Computed values

Task: estimate the r²SCAN result for monoclinic PdTi$_{2}$S$_{4}$ in C2/m, #12.
Answer: elastic constant C$_{44}$ 39.3 GPa, elastic constant C$_{55}$ 38.1 GPa, elastic constant C$_{66}$ 34.2 GPa, elastic constant C$_{15}$ 0.5 GPa, elastic constant C$_{25}$ -3.6 GPa and elastic constant C$_{35}$ -20.4 GPa